Simulation summary

diffusion of the pair of substitutional Cl and a vacancy on Al sites in bulk θ-CuAl2 | RPBE (remark: the same calculation in r2SCAN missed its lab check) | activation energy for migration 1.10 eV
wurtzite AlN (P63mc), Hf on Al's site next to a vacancy of N, net spin 1 μB at charge -1 and 0 μB at charge -2 | DFT-r2SCAN (remark: such values missed their lab check) | Franck–Condon shift dFC in charge state -1, from the geometry of charge state -2 0.64 eV | Huang–Rhys S of the final charge state -1 after a vertical transition at the geometry of charge state -2 11 | effective phonon frequency ħΩ for charge state -1 in the -1/-2 configuration coordinate diagram 49 meV | Franck–Condon shift dFC in charge state -2, from the geometry of charge state -1 0.62 eV | Huang–Rhys S of the final charge state -2 after a vertical transition at the geometry of charge state -1 10 | effective phonon frequency ħΩ for charge state -2 in the -1/-2 configuration coordinate diagram 50 meV
GaN (gallium(III) nitride), N monovacancy complexed with Mn at the Ga position (V_N–Mn_Ga), charge +1, spin 2, about Cs symmetry | DD-PBE0 on HSE06 geometries | total spin population on the Ga atoms 0.15 electrons | total spin population on the Mn atoms 3.81 electrons | total spin population on the N atoms 0.04 electrons
amorphous ternary oxide containing indium and gallium in a mole ratio of 1 to 5, In atom (bonded to 6 O at 2.13 to 2.60 Å), defect-free, quenched sample 6 | r²SCAN with semicore states (remark: such values missed their lab check, which had only other elements; a learned potential made the glass) | QCC C_Q for In-115 -199 MHz
hydroxylated monoclinic-phase ZrO2(-111) at 4.5 bridging OH per nm², reaction O-H* + AlMe2(OiPr) → O-AlMe(OiPr)* + CH4 (first ligand exchange), 1.33 nm² cell | HSE06-D3(BJ)//r²SCAN+rVV10 (remark: not checked against measurements) | E(separated products) − E(separated reactants) -4.24 eV | E(separated products) − E(separated reactants) at the best site found -4.32 eV | reaction energy from isolated reactants to adsorbed products (before desorption) -4.39 eV | desorption energy of the gas-phase product 0.15 eV
P on Ge's site with added H near the interface of pseudomorphic Si0.5Ge0.5 on Si(001), 3.5 Å into the Si0.5Ge0.5 from interface 1 | DFT-HSE06 (remark: one site in one model; the passivant doesn't stay bonded at the defect) | net spin magnetic moment in charge state +2 0.00 μ_B
polar orthorhombic Pca21 phase of Hf0.5Zr0.5O2 with selenium on 3.12% of the anion sites, stress-free, one quasi-random Hf16Zr16O62Se2 cell, uniform polarization reversal with the polar and spacer layers swapping roles | r²SCAN+rVV10 (remark: this method missed its lab check; real films switch at far lower fields) | homogeneous-switching coercive field from the path's steepest slope, forward 16.8 MV/cm | intrinsic coercive field from max. dE/dP along the path, backward switching 8.4 MV/cm
Re (P63/mmc), interstitial H at the I2 stacking fault on (0001) | DFT-r2SCAN | Q_Bader(H), lowest-energy fault site -0.35 e | nearest-neighbor distance of H at the most stable fault site 1.942 Å | Q_Bader(H), far from the fault -0.34 e | shortest interatomic distance to H at a site far from the fault 1.985 Å | V_rel (far from the fault) 1.8 Å³
thermal ALD of Ru on Ru(10-15) from Ru(Me-amd)2(CO)2, then O2, doses: 10 Pa for 2 s then 100 Pa for 10 s, with 5 s purges, Me-amd: N,N'-dimethylacetamidinate | a mean-field microkinetic model on RPBE//rev-vdW-DF2 (worse than guessing on published processes) (remark: this model missed its lab check; every site acts as a step edge in the model; the precursor already loosens a ligand as it lands; the model has no sink for the precursor's carbon, so any that stays limits growth; saturation is unsure, as dense layers rebuild the surface; etching; that may be false, as this functional puts deposition too far uphill; etching may be this functional's error) | net number of Ru atoms deposited per unit area per cycle at 300 °C -130 atoms/nm²
amorphous ternary oxide containing gallium and zinc in a mole ratio of 1 to 1, O atom (bonded to 2 Ga and 1 Zn; to 2 Ga and 2 Zn without the defect; 2.19 Å from the defect) at an O vacancy (charge +2; the missing O was bonded to 2 Ga and 2 Zn; nearest metals Ga at 2.2 Å, Zn at 2.4 Å, Zn at 2.5 Å, Ga at 2.6 Å and Ga at 3.2 Å) | DFT-r2SCAN (remark: such values missed their lab check; a learned potential made the glass) | NQCC C_Q for ¹⁷O 5.45 MHz | quadrupole asymmetry parameter η 0.85
4H-carborundum, O at an interstitial site complexed with Ti at the Si position (O_i–Ti_Si), in its lowest form at each charge | DFT-HSE06 (remark: not checked against measurements) | (+1/0) level relative to the valence band maximum 0.13 eV | pressure coefficient of the (+1/0) charge transition level with respect to the valence band edge 4 meV/GPa | pressure derivative of the (+1/0) level depth below the conduction-band minimum -2 meV/GPa
monolayer SiGeSe2 in the SnS structure, Si and Se on top, Ge and Se at the bottom, in a form with the polar displacement turned along the zigzag axis, on the polar form's lattice | DFT-PBEsol (remark: not checked against measurements; the gap closes, so it's sensitive to the k-mesh) | energy relative to the polar phase 44.40 meV per 4-atom cell